Crystal  Symmetry  Method  Calculated band gap [eV]
La2Gd4O9  C2/m, #12  hybrid DFT (HSE06)  4.92
KRh3O6  P6_3/m, #176  DFT (r2SCAN)  0.00
ZnGaIO6  P4_2nm, #102  hybrid DFT (HSE06)  2.58
Ba3Al2Te6  R-3c, #167  hybrid DFT (HSE06)  2.57
Y7Cu16Sc8AlTe32  C2/m, #12  HSEsol  0.38
ScH2I  P2_1/c, #14  an optimally tuned hybrid with spin-orbit coupling  3.66
ZnBe4Se5  P2_1, #4  G0W0 with spin-orbit coupling  4.53
CoGeTeO6  Cm, #8  r2SCAN+U  0.58
Sr16Ca7AlNbW7O48  P1, #1  r2SCANh  4.16
TlGd4Al3Nb2O16  P21/c  hybrid DFT (HSE06)  3.87
CsThCuPo3  Cmcm, #63  hybrid DFT (HSE06)  1.41
K19BaO(CN2)8F3  Cm  hybrid DFT (HSE06)  4.53